Computed values

We ran DFT (PBEsol) on CNTa₄ in P312, #149 and found that its a-axis lattice constant is 5.316 angstrom, its c-axis length is 9.824 angstrom, its ρ_calc is 15.54 g/cc and its mean NN distance is 2.155 angstrom.
When ZrMoS5 in I4mm (at 4 GPa) is calculated with DFT (PBE), the mean density of states in a window of roughly ±0.2 eV centred on E_F is 0.435 states/eV per atom.